r2SCAN predicts that La2Pt6Au (R-3m) has a formation energy of -0.94 eV per atom. G0W0 from r2SCAN, before the exciton gives NaCl-type LuN a calculated band gap by G0W0, before the exciton of 0.79 eV. AFQMC on cohesion (with the RPA's size correction) gives beta-SbO2 a cohesive energy by AFQMC of 4.25 eV per atom and a share of the cohesive energy that comes from correlation of 57 %. Experimentally, SbO2 (phase not stated) has a cohesive energy of 4.1853 eV per atom (0 K). an optimally tuned hybrid with spin-orbit coupling gives CdS2O7 (P21, No. 4) a calculated band gap of 8.72 eV. r2SCAN predicts that Bi2LaLiCs2 (P-4m2, No. 115) has a volume of 43.7 Å³ per atom. PBE gives Rh3Fe (Pm-3m, No. 221) a largest atomic moment of 2.95 μB, a magnetisation of 0.00 T, a size of the spin polarisation at Fermi level of 0.0 % and a lead of parallel spins over the best other order of -49 meV per magnetic atom. HSE06 predicts that MgSiF6 (R-3, No. 148) has a calculated least direct gap of 10.41 eV. r2SCAN+U gives La2TiVO6 (P21/c) a density of 6.32 g/cm³ and an energy above competing phases of -33 meV/atom. PBE gives KSnSb (P63mc) a calculated least direct gap of 0.38 eV. r2SCAN gives AuPt3 (R-3m, No. 166) a magnetic moment of 0.00 μB per atom. r2SCAN+rVV10 predicts that K4TeO5 (I4, No. 79) has a formation energy of -1.65 eV per atom. r2SCAN predicts that Ru2Si (I4/mmm, No. 139) has a magnetic moment of 0.00 μB per atom. r2SCAN predicts that Sr2LaMn2O7 (I4mm) has a density of 5.96 g/cm³, an energy above competing phases of 20 meV/atom, a cohesive energy of 5.70 eV/atom and a states at Fermi level of 0.08 per eV per atom. r2SCAN+rVV10 predicts that Sc2RbHTe2 (P4/mmm, No. 123) (remark: the magnetic order is undecided) has a largest atomic moment of 0.39 μB, a magnetisation of 0.12 T, a size of the spin polarisation at Fermi level of 53 % and a lead of parallel spins over the best other order of 1 meV per magnetic atom. r2SCAN predicts that AuNaK2O2 (Ibam, No. 72) has a density of 5.01 g/cm³ and a cohesive energy of 3.09 eV/atom. r2SCAN predicts that ScTi3N5 (Cm) has a volume of 11.4 Å³ per atom. PBEsol predicts that Ni3U2Si6 (Cmmm, No. 65) has an energy to lift an f electron into the empty bands, in the Hubbard-I limit of 3.5 eV. HSE06 predicts that LaTeI (Pnma, No. 62) has a calculated least direct gap of 2.22 eV. PBE gives tetragonal NbCeO4 a largest atomic moment of 0.92 μB, a magnetisation of 0.14 T and a lead of parallel spins over the best other order of 2 meV per magnetic atom. HSE06 gives Ni3Rb2O4 (R-3m, No. 166) a calculated band gap of 3.58 eV. r2SCAN predicts that USbTe (P4/nmm) has a formation energy of -0.96 eV per atom. PBE predicts that YCaCsCl6 (P-31c, No. 163) has a formation energy of -2.37 eV per atom. r2SCAN predicts that YNbC2 (P63/mmc) (no spin) has a calculated band gap of 0.00 eV. r2SCAN+rVV10 gives EuPO3 (P312) a largest atomic moment of 6.78 μB, a magnetisation of 1.05 T and a lead of parallel spins over the best other order of 2 meV per magnetic atom.